First-principles data

| Compound | Method | Remark | Result |
|---|---|---|---|
| largely disordered CaZn on amorphous HfO2, with 7 O/nm² at the interface | r2SCAN | a learned potential made the glass | work function of the metal surface exposed by separating the interface 2.847 eV |
| Ti3Nb on amorphous ZrO2 | r2SCAN | a learned potential made the glass | work function of the metal surface exposed by separating the interface 3.661 eV; unrelaxed work of separation 4.560 J m-2 |
| crystalline Al3W on amorphous HfO2 | r2SCAN | a learned potential made the glass | work function of the metal surface exposed by separating the interface 4.237 eV; unrelaxed work of separation 2.066 J m-2 |
| crystalline Mo3ScN4 on amorphous HfO2, with 4.5 O/nm² at the interface | r2SCAN | a learned potential made the glass | work function of the metal surface exposed by separating the interface 5.439 eV |
| crystalline Mo3TaN4 on amorphous ZrO2 | r2SCAN | a learned potential made the glass | work function of the metal surface exposed by separating the interface 3.662 eV; unrelaxed work of separation 2.378 J m-2 |
| largely disordered MgY on amorphous Al2O3 with 4.5 O/nm² between them | r2SCAN | a learned potential made the glass | work function of the metal surface exposed by separating the interface 3.211 eV |
| Tl3Ni on amorphous Al2O3 | r2SCAN | a learned potential made the glass | work function of the metal surface exposed by separating the interface 3.462 eV; unrelaxed work of separation 0.355 J m-2 |
| crystalline Hf3TaC4 on amorphous ZrO2, with 4.5 O/nm² at the interface | r2SCAN | a learned potential made the glass | work function of the metal surface exposed by separating the interface 4.862 eV |
| largely disordered Ca3Ru on amorphous Al2O3 | r2SCAN | a learned potential made the glass | work function of the metal surface exposed by separating the interface 2.802 eV; unrelaxed work of separation 3.680 J m-2 |
| Ni3La on amorphous ZrO2 | r2SCAN | a learned potential made the glass | work function of the metal surface exposed by separating the interface 2.793 eV; unrelaxed work of separation 2.428 J m-2 |
| crystalline IrW on amorphous Al2O3 with 4.5 O/nm² between them | r2SCAN | a learned potential made the glass | work function of the metal surface exposed by separating the interface 5.599 eV; unrelaxed work of separation 1.969 J m-2 |
| crystalline Nb3VN4 on amorphous HfO2, with 7 O/nm² at the interface | r2SCAN | a learned potential made the glass | work function of the metal surface exposed by separating the interface 6.280 eV |